Simulation summary

ωB97M-V//r2SCAN+rVV10 predicts that the reaction O-H* + HfCp(NMe2)3 → O-Hf(C5H5)(NMe2)2* + HNMe2 (HfCp(NMe2)3 = (cyclopentadienyl)tris(dimethylamido)hafnium) at a full inhibitor layer of 1-hexyne (bound by BuCCH + OH* → C6H9* + H2O; 5.0 per nm²), less one molecule per cell, on amorphous HfO2 with 6.7 OH per nm² (1.19 nm² cell) (remark: not checked against measurements; from a constrained structure, not a true saddle; one patch of a glass that a learned potential made) has a transition-state energy referenced to the reactants at infinite separation of 2.23 eV, an energy barrier with respect to the adsorbed state of 3.30 eV and a change in transition-state energy due to the inhibitor (inhibited − uninhibited, most favorable site on each) of 4.04 eV. optB88-vdW//r2SCAN+rVV10 gives tetrakis(dimethylamido)molybdenum adsorbed on a full inhibitor layer of aniline (bound by aniline → C6H6N* + ½ H2; 2.7 per nm²), less one molecule per cell, on clean (110) facet of W (1.48 nm² cell) (remark: not checked against measurements; its electronic state is in doubt) an E_ads of the molecule (negative = bound) of -1.07 eV. r2SCAN+rVV10 predicts that the reaction Mo(CO)6 → Mo(CO)5* + CO on (101)-oriented α-cristobalite SiO₂ with single ≡Si–OH groups at a surface concentration of 4.9 nm⁻² (1.63 nm² cell) has a Mo–O separation at the saddle point for the bond that forms of 2.72 angstrom, a Mo–C separation at the saddle point for the bond that breaks of 2.83 angstrom, a lower limit of the transition-state imaginary frequency of 112 cm-1 and a ZPE(TS) − ZPE(separated reactants) of -0.03 eV. transition-state theory on r2SCAN+rVV10 predicts that Mo(CO)6 adsorbed on a full inhibitor layer of N,N-dimethylaniline (bound by PhNMe2 → C8H10N* + ½ H2; 2.2 per nm²), less one molecule per cell, on pristine TiN(100) (1.78 nm² cell) (remark: not checked against measurements; its electronic state is in doubt; with estimated vibrations) has an Arrhenius activation energy for molecular desorption (250 °C) of 1.70 eV, a log10 of the pre-exponential for desorption of the adsorbed molecule without reaction, in s⁻¹, at 250 °C of 18.9, a base-10 logarithm of the rate constant for desorption of the intact molecule in s⁻¹ at 150 °C of -1.3, a base-10 logarithm of the rate constant for desorption of the intact molecule in s⁻¹ at 250 °C of 2.5 and a base-10 logarithm of the rate constant for desorption of the intact molecule in s⁻¹ at 350 °C of 5.2. rev-vdW-DF2//r2SCAN+rVV10 predicts that the reaction [C9H21NO3Si]H* + Ru(EtCp)2 → [C9H21NO3Si]Ru(EtCp)* + EtCpH (Ru(EtCp)2 = bis(ethylcyclopentadienyl)ruthenium) at a full inhibitor layer of (3-aminopropyl)triethoxysilane (bound by APTES → SiC9H22NO3* + ½ H2; 1.3 per nm²) on clean (0001) facet of Ru (1.57 nm² cell) (remark: not checked against measurements; from a constrained structure, not a true saddle) has a transition-state energy referenced to the reactants at infinite separation of 1.97 eV and an energy barrier with respect to the adsorbed state of 2.80 eV. transition-state theory on r2SCAN+rVV10 gives the reaction Mo(CO)6 → Mo(CO)5* + CO* at a full inhibitor layer of ethanethiol (bound by EtSH → C2H5S* + ½ H2; 5.9 per nm²), less one molecule per cell, on clean (110) facet of Mo (1.54 nm² cell, gas at 10 Pa) (remark: not checked against measurements; from a constrained structure, not a true saddle; the inhibitors move aside, over an unknown barrier; the top may be a constrained point on the way into the layer; with estimated vibrations) a log10 of the net rate per site in s⁻¹ at 150 °C, for this reaction in the absence of competing ones of -15.3, a log10 of the net rate per site in s⁻¹ at 250 °C, for this reaction in the absence of competing ones of -13.0 and a log10 of the net rate per site in s⁻¹ at 350 °C, for this reaction in the absence of competing ones of -11.4. r2SCAN+rVV10 gives the reaction O-H* + MoCl5 → O-MoCl4* + HCl at a full inhibitor layer of benzoic acid (bound by PhCOOH + OH* → C7H5O2* + H2O; 4.5 per nm²), less one molecule per cell, on a-Al₂O₃ (7.2 OH/nm²) (1.11 nm² cell) (remark: an unconfirmed saddle; one patch of a glass that a learned potential made; other bonds change too; the slab has a lower form) a net Bader charge of the reacting O atom at the TS of -1.17 e, a net Bader charge of the reacting H atom at the TS of 0.50 e, a net Bader charge of the reacting Mo atom at the TS of 2.21 e and a net Bader charge of the reacting Cl atom at the TS of -0.51 e. transition-state theory on rev-vdW-DF2//r2SCAN+rVV10 gives the reaction C6H5S* + H2O → PhSH + OH* at a full inhibitor layer of benzenethiol (bound by PhSH → C6H5S* + ½ H2; 5.4 per nm²) on clean (111) facet of Cu (1.48 nm² cell, gas at 10 Pa) (remark: r2SCAN+rVV10 missed its lab check on layers' densities and losses; includes a rearrangement of the surface) an Arrhenius activation energy referenced to the adsorbed state at 250 °C of 0.48 eV and a log10(k/s⁻¹) from the adsorbed state at 250 °C of 8.7. optB88-vdW//r2SCAN+rVV10 predicts that H2 adsorbed on Cu₂O(100) with a bridging-OH density of 5.6 nm⁻² (copper native-oxide model), holding the O-MoF₅* left when MoF₆ reacts with O-H* and releases HF (1.43 nm² cell) (remark: not checked against measurements; the precursor's own reaction is doubtful) has an E_ads of the molecule (negative = bound) of -0.07 eV.